First-principles data

ScAgSnS4 in Imma, Bi substituting for Sn, 1 in 4
functional: r2SCAN
cell length a: 7.570 Å
cell length b: 7.694 Å
c-axis lattice parameter: 10.88 Å
average distance from the dopant site to its 6 nearest neighbors: 2.772 Å
volume change per atom: 1.595 %

CsSnSe3 in P-1
functional: r2SCAN
cell length a: 7.160 Å
cell length b: 7.695 Å
c-axis lattice parameter: 8.083 Å
ρ: 4.459 g/cm³
mean nearest-neighbour distance: 2.752 Å
minimum nearest-neighbour distance: 2.403 Å
measured: density 4.762 g/cm³ (triclinic, single crystal, X-ray density)

Zn<sub>2</sub>SnCdO<sub>4</sub> in #6
functional: r2SCAN+D3(BJ)
remark: doubtful: a label or description may not fit the structure that was computed
cell length a: 4.818 Å
cell length b: 3.345 Å
c-axis lattice parameter: 7.220 Å

NiFe<sub>3</sub>Ti<sub>4</sub> in #47, zirconium replacing titanium (Zr<sub>Ti</sub>) (next to 8 Fe), 1 out of 16
functional: r2SCAN
cell length a: 2.968 Å
cell length b: 4.195 Å
c-axis lattice parameter: 8.370 Å
average distance from the dopant site to its 8 nearest neighbors: 2.617 Å
volume change per atom: 1.509 %

Al<sub>2</sub>Rh<sub>4</sub>FeMg in #123, gallium replacing aluminum (Ga<sub>Al</sub>) (site 1 of 2), 1 out of 8
functional: r2SCAN
cell length a: 4.244 Å
c-axis lattice parameter: 6.006 Å
average distance from the dopant site to its 8 nearest neighbors: 2.583 Å
volume change per atom: 0.114 %

SrHN in Cmcm, Se substituting for N, 1 in 16
functional: r2SCAN
cell length a: 5.293 Å
cell length b: 6.470 Å
c-axis lattice parameter: 5.519 Å
mean nearest-neighbor distance d<sub>NN</sub> of the dopant site: 2.690 Å
volume change per atom: 5.064 %

MoTa<sub>3</sub> in #225
functional: r2SCAN
cell length a: 6.526 Å
ρ: 15.27 g/cm³
mean nearest-neighbour distance: 2.826 Å
minimum nearest-neighbour distance: 2.826 Å

TiTaSn, (001) film, about 7 Å thick
functional: PBEsol
cell length a: 3.951 Å
mean nearest-neighbour distance: 2.796 Å
geometric thickness (center to center of the outermost atoms): 4.560 Å